| formula | symmetry | theory | remark | result |
|---|---|---|---|---|
| fcc Au (100)/bcc V (100) interface, coincidence cell 2 | - | r2SCAN+rVV10 | - | work of separation (WoS) 4.67 J m-2; closest atomic contact across the interface 2.72 Å; contact potential difference Φ(Au) − Φ(V) 1.22 eV |
| hexagonal LiO (0001)/tetragonal CuGaSe<sub>2</sub> (101) interface | - | r2SCAN+rVV10 | - | work of separation (WoS) 0.447 J m-2; closest atomic contact across the interface 1.96 Å; interface dipole Δ -1.68 eV |
| Au<sub>3</sub>Sr deposited on amorphous ZrO<sub>2</sub> | - | r2SCAN | a learned potential made the glass | vacuum WF of the gate electrode with the dielectric removed 2.65 eV; unrelaxed W<sub>sep</sub> 1.72 J m-2 |
| Cd3GeO5 | P21 | r2SCAN | - | theoretical band gap E<sub>g</sub> 1.1 eV |